Computed values

With rev-vdW-DF2, we obtain for SiH$_{2}$I$_{2}$ adsorbed on the Co/Si-terminated CoSi(100) surface (remark: an adsorbate has partly split; some starts fell apart, so it may be short-lived) a shortest bond from adsorbate I to surface Co of 2.60 Å, a shortest bond from adsorbate Si to surface Co of 2.16 Å, a shortest bond from adsorbate Si to surface Si of 2.64 Å, a shortest bond from adsorbate H to surface Co of 1.52 Å, a shortest bond from adsorbate I to surface Si of 3.00 Å and a longest I-Si bond length within the adsorbate of 3.06 Å.